Q: What does r2SCAN+rVV10 on rescaled r2SCAN geometries give for the H_i defect in orthorhombic Mo2C [Pbcn] (at 1 bar H2, assuming no compound formation) (remark: not checked against measurements)?
A: The log₁₀ ceq (dissolved H atoms per host atom, T = 100 °C) is -5.4, the log₁₀ ceq (dissolved H atoms per host atom, T = 400 °C) is -4.6 and the log₁₀ ceq (dissolved H atoms per host atom, T = 800 °C) is -4.2.

Task: estimate the r2SCAN+rVV10 on rescaled r2SCAN geometries result for the H_i defect in cubic PtAl2 [Fm-3m] (at 1 bar H2, assuming no compound formation) (remark: not checked against measurements).
Answer: log₁₀ ceq (dissolved H atoms per host atom, T = 100 °C) -11.2, log₁₀ ceq (dissolved H atoms per host atom, T = 400 °C) -7.4 and log₁₀ ceq (dissolved H atoms per host atom, T = 800 °C) -5.5

Task: estimate the PBEsol on rescaled RPBE geometries result for interstitial H in Ni [Fm-3m] (ferromagnetic, under 1 bar of H2, if no compound forms).
Answer: log₁₀ ceq (dissolved H atoms per host atom, T = 400 °C) -2.3 and log₁₀ ceq (dissolved H atoms per host atom, T = 800 °C) -2.6

Task: estimate the r2SCAN on rescaled RPBE geometries result for the H–vacancy complex in hexagonal Co [P63/mmc] (ferromagnetic state, vacancies in thermodynamic equilibrium, H2 pressure of 1 bar, provided no compound precipitates) (remark: not checked against measurements; this functional tends to overestimate metals' moments).
Answer: log₁₀ ceq (dissolved H atoms per host atom, T = 100 °C) -25.8, log₁₀ ceq (dissolved H atoms per host atom, T = 400 °C) -15.4 and log₁₀ ceq (dissolved H atoms per host atom, T = 800 °C) -10.5

Task: estimate the PBEsol on rescaled r2SCAN geometries result for H trapped at a vacancy in Ta [Im-3m] (vacancies in equilibrium, under 1 bar of H2, if no compound forms) (remark: not checked against measurements).
Answer: log₁₀ ceq (dissolved H atoms per host atom, T = 100 °C) -33.7, log₁₀ ceq (dissolved H atoms per host atom, T = 400 °C) -19.7 and log₁₀ ceq (dissolved H atoms per host atom, T = 800 °C) -13.2

Q: What does r²SCAN give for interstitial H in Cu [Fm-3m] (under 1 bar of H2, if no compound forms)?
A: The log₁₀ ceq (dissolved H atoms per host atom, T = 100 °C) is -8.9, the log₁₀ ceq (dissolved H atoms per host atom, T = 400 °C) is -6.4 and the log₁₀ ceq (dissolved H atoms per host atom, T = 800 °C) is -5.2.

Q: What does r²SCAN give for interstitial H in Mo3Al [Pm-3n] (under 1 bar of H2, if no compound forms) (remark: not checked against measurements)?
A: The log₁₀ ceq (dissolved H atoms per host atom, T = 100 °C) is -10.0, the log₁₀ ceq (dissolved H atoms per host atom, T = 400 °C) is -6.9 and the log₁₀ ceq (dissolved H atoms per host atom, T = 800 °C) is -5.5.

Q: What does r2SCAN+rVV10 on rescaled r2SCAN geometries give for the H_i defect in cubic Rh [Fm-3m] (at 1 bar H2, assuming no compound formation)?
A: The log₁₀ ceq (dissolved H atoms per host atom, T = 100 °C) is -5.7, the log₁₀ ceq (dissolved H atoms per host atom, T = 400 °C) is -4.6 and the log₁₀ ceq (dissolved H atoms per host atom, T = 800 °C) is -4.0.

Task: estimate the r2SCAN+rVV10 on rescaled r2SCAN geometries result for the H_i defect in hexagonal TaB2 [P6/mmm] (at 1 bar H2, assuming no compound formation) (remark: not checked against measurements; the real crystal is probably full of vacancies, unlike this ideal one).
Answer: log₁₀ ceq (dissolved H atoms per host atom, T = 100 °C) -39.8, log₁₀ ceq (dissolved H atoms per host atom, T = 400 °C) -23.6 and log₁₀ ceq (dissolved H atoms per host atom, T = 800 °C) -16.2

Q: What does r²SCAN give for the H_i defect in orthorhombic NiSi [Pnma] (at 1 bar H2, assuming no compound formation) (remark: not checked against measurements)?
A: The log₁₀ ceq (dissolved H atoms per host atom, T = 100 °C) is -17.3, the log₁₀ ceq (dissolved H atoms per host atom, T = 400 °C) is -11.2 and the log₁₀ ceq (dissolved H atoms per host atom, T = 800 °C) is -8.3.

Q: What does r2SCAN+rVV10 on rescaled r2SCAN geometries give for interstitial H in V [Im-3m] (under 1 bar of H2, if no compound forms) (remark: run without spin, though r2SCAN would give the crystal moments; beyond the dilute limit, so only a formal value)?
A: The log₁₀ ceq (dissolved H atoms per host atom, T = 100 °C) is 3.1, the log₁₀ ceq (dissolved H atoms per host atom, T = 400 °C) is 0.4 and the log₁₀ ceq (dissolved H atoms per host atom, T = 800 °C) is -0.8.

Q: What does PBEsol on rescaled r2SCAN geometries give for the H_i defect in tetragonal TiAl3 [I4/mmm] (at 1 bar H2, assuming no compound formation) (remark: not checked against measurements)?
A: The log₁₀ ceq (dissolved H atoms per host atom, T = 100 °C) is -3.1, the log₁₀ ceq (dissolved H atoms per host atom, T = 400 °C) is -3.3 and the log₁₀ ceq (dissolved H atoms per host atom, T = 800 °C) is -3.3.